Simulation summary

Crystal  Symmetry  Method  Cell volume per atom [Å³/atom]
AlBNSb  R3m  PET-OMat-S (machine-learned potential)  14.9
Ru₂Co₄PtGe₂Si₂  P3m1, #156  PBEsol  12.9